DFT results

| crystal | space group | case | functional | remark | result |
|---|---|---|---|---|---|
| tetragonal La2Cu3PtGe4 | P-4m2 | neutral vacancy on the La sublattice, pure-element reservoirs, 30-atom supercell | SG4 | doubtful: it includes the strain energy of another functional's geometry | defect formation energy 5.15 eV |
| tetragonal CoAl4 | I4/mmm | - | LDA | - | near-Fermi-level density of states (DOS, window half-width ≈ 0.4 eV) 0.448 states/eV per atom |
| rhombohedral Pd2AgCuIn | R3m | neutral Ag-on-In antisite, pure-element reservoirs, 35-atom supercell | r2SCAN | - | defect formation energy -0.27 eV |
| monoclinic TaMo3Si2Ge6 | Pm | neutral Ta-on-Mo antisite (next to 5 Ge and 4 Si), pure-element reservoirs, 24-atom supercell | SevenNet-0 (machine-learned potential) | - | defect formation energy 0.23 eV |
| trigonal PtNi2Al3 | P-3m1 | - | PBEsol | - | atomic volume 12.7 Å³/atom |
| monoclinic In2Al3As5(010) | Cm | 8.3 Å slab | HSE06 | - | calculated minimum direct band gap 2.026 eV |
| tetragonal TiCoCu | P4/nmm | Zn substitutional on Cu, substituted fraction x = 1/8 | PBEsol | - | near-Fermi-level density of states (DOS, window half-width ≈ 0.4 eV) 0.794 states/eV per atom; highest spin magnetic moment among all atomic sites 0.392 μ_B |
| triclinic silver vanadium oxide | P-1 | Ta substitutional on vanadium (site 2 of 2), substituted fraction x = 1/8 | HSE06 | doubtful: the cells may differ in a second way, such as a distortion that only some of them made, so their differences needn't come from the stated change | unit-cell edge length a 16.11 angstrom; cell parameter along the b axis 3.489 angstrom; cell length c 9.927 angstrom; relative change in mean atomic volume 6.122 % |
| RbKAg2Te2 | P-3m1 | (11-20) surface, 7.1 Å film | r2SCAN | - | calculated energy gap 1.86 eV |
| cubic barium yttrium oxide | Fd-3m | neutral vacancy on the O sublattice, pure-element reservoirs, 28-atom supercell | r2SCAN+D3(BJ) | - | defect formation energy 6.77 eV |
| orthorhombic TaIrSi(110) | Pnma | 6.5 Å slab | r2SCAN | - | average distance from each atom to its closest neighbor 2.413 angstrom; geometric slab thickness excluding atomic radii 5.579 angstrom; shortest interatomic distance 2.256 angstrom |
| Mg2PdAu8 | C2/m | (110) surface, 7.8 Å film | r2SCAN | - | average distance from each atom to its closest neighbor 2.762 angstrom; geometric slab thickness excluding atomic radii 7.141 angstrom; shortest interatomic distance 2.695 angstrom |
| tetragonal MnAg3Se4 | I-42m | Fe substitutional on Mn, substituted fraction x = 1/4 | PBEsol+DMFT | - | maximum PM-phase persistent d-shell moment 3.328 μ_B; largest equal-time local magnetic moment of any d shell 3.591 μ_B |
| orthorhombic BaMg5Pt2(010) | Immm | 8.2 Å slab | vdW-DF-C09 | - | vacuum work function 2.58 eV |
| rhombohedral Hf5ZrVN7 | R3m | C substitutional on N (site 5 of 7), doped with 4.76% carbon | GAM | - | near-Fermi-level density of states (DOS, window half-width ≈ 0.4 eV) 0.400 states/eV per atom; spin polarization ratio near the Fermi energy 22.80 %; highest spin magnetic moment among all atomic sites 1.435 μ_B |
| tetragonal LaCrCl5F | I4mm | - | r2SCAN | - | magnetic moment per atom 0.38 μB per atom |